First-principles data

| Formula | Space group | Case | Theory | Result |
|---|---|---|---|---|
| GeSi3Te4Ti4 | I-42m, no. 121 | - | LDA | heat of formation -0.70 eV per atom |
| LaNiSr2 | P4mm, no. 99 | same cell size and shape as Ca2LaNi | r2SCAN | in-plane ρλ product 18.34 10⁻¹⁶ Ω m²; ρλ along the c-axis 27.59 10⁻¹⁶ Ω m² |
| CdH6Sr2 | Fm-3m, no. 225 | - | LDA | electron effective mass 0.43 m_0 |
| AlBrO4Sb2 | P4/mmm, no. 123 | - | r2SCAN | hole eff. mass (directional harmonic avg.) 0.689 m_0; median of the energy distribution of optical transitions 6.115 eV |